Simulation summary

At the SevenNet-l3i5 (machine-learned potential) level, LaCuAuAg [R3m] shows an elastic constant C44 of 20.32 GPa, a Poisson's ratio (Hill average) of 0.395, a longitudinal speed of sound in a polycrystal of 3.181 km/s, a transverse speed of sound in a polycrystal of 1.328 km/s and an elastic Debye temperature of 159.9 K.
At the rSCAN level, InGa5P5As [P3m1, no. 156] shows a calculated smallest direct gap of 1.304 eV.